DFT results

compound  space group  system  theory  result
BaAsF  No. 63  (001)-plane biaxial strain: +2%, cell clamped out of plane  SG4  energy relative to the unstrained cell 5.368 meV/atom; mean in-plane stress, positive in tension 2.019 GPa
Sc$_{4}$Bi$_{3}$Te  No. 65  -  MS1  formation energy -0.9 eV/atom